Computed values

With DFT (r2SCAN), we obtain for the Al₄V₈C₃N (101̄1) surface (P3̄m1, no. 164) a surface energy of 2.4 J/m². Calculations on the (100) surface of rock-salt LaTe (Fm-3m) with r2SCAN+rVV10 yield a surface energy of 0.6 J/m². With DFT-PBE, we obtain for the (001) surface of BaLu4Rh5 (P4/mmm) a surface energy of 0.2 J/m². Calculations on the Ni₂B (211) surface (I4/mcm, no. 140) (ISPIN = 1) with r2SCAN+rVV10 yield a surface energy of 2.8 J/m².